Calculated properties

ZnAlTaO5 (space group Cc), (010) surface by r²SCAN -> surface energy 1.59 J m-2
rhombohedral La2Co5Ga2 intermetallic (space group R-3m), (11-29)-oriented surface by r²SCAN -> surface energy 1.20 J m-2
Y2HfN3 (space group Immm), (103) surface by r²SCAN -> surface energy 1.31 J m-2
tetragonal In4PbBi3 intermetallic (space group I4/mcm), (301)-oriented surface by r2SCAN+rVV10 -> surface energy 0.49 J m-2
tetragonal magnesium zinc vanadium sulfide (Mg11Zn4VS16) (space group I4/mmm), (301)-oriented surface by r²SCAN -> surface energy 0.61 J m-2
triclinic Sc7LuLa8SbAsSe12S8Br2(10-1) surface (space group P1) by r²SCAN -> surface energy 0.61 J m-2
monoclinic N3SO2F(22-1) surface (space group Cc) by r2SCAN+rVV10 -> surface energy 0.24 J m-2
orthorhombic Ca3Ba2B2C3N4(110) surface (space group Fmmm) by r²SCAN -> surface energy 0.98 J m-2
AcSn3 (space group R-3m), (01-12) surface by r²SCAN -> surface energy 0.57 J m-2
schafarzikite-type NiSb2O4(100) surface by r2SCAN+U -> surface energy 0.49 J m-2
hexagonal molybdenum technetium carbide (Mo2Tc2C3) (space group P6_3/mmc), (10-13)-oriented surface by r²SCAN -> surface energy 3.32 J m-2
triclinic Ga4InHg4KSe6S6(10-1) surface (space group P1) by r²SCAN -> surface energy 0.37 J m-2
tetragonal yttrium cobalt boride (YCo2B2) (space group I4/mmm), (001)-oriented surface, non-spin-polarized by r²SCAN -> surface energy 2.02 J m-2
orthorhombic iridium germanide (IrGe) (space group Pnma), (001)-oriented surface by r²SCAN -> surface energy 1.61 J m-2
ScNi4Si (space group P63/mmc), (0001) surface, no spin by r²SCAN -> surface energy 1.92 J m-2
tetragonal Ba2Bi intermetallic (space group I4/mmm), (112)-oriented surface by PBEsol -> surface energy 0.42 J m-2
tetragonal lithium zinc niobium sulfide (Li3Zn4NbS8) (space group P-4), (102)-oriented surface by r²SCAN (remark: may be polar) -> surface energy 0.60 J m-2
orthorhombic calcium copper oxide (CaCu4O5) (space group Pmmn), (201)-oriented surface by r2SCAN+U+rVV10 -> surface energy 1.03 J m-2
monoclinic Ba23HgSb8B8O24(11-2) surface (space group Cm) by r²SCAN -> surface energy 0.60 J m-2
hexagonal NbPd3 intermetallic (space group P6_3/mmc), (20-21)-oriented surface by r²SCAN -> surface energy 2.02 J m-2
trigonal FeCo2Pd6 intermetallic (space group P-31m), (2-1-11)-oriented surface by r²SCAN -> surface energy 1.53 J m-2
tetragonal AlScSF4(001) surface (space group P4/mmm) by r²SCAN -> surface energy 0.75 J m-2
monoclinic zirconium selenide (Zr2Se3) (space group C2/m), (10-1)-oriented surface by r²SCAN -> surface energy 0.48 J m-2
Ta3Mo8N18 (space group Amm2), (001) surface by r²SCAN -> surface energy 2.38 J m-2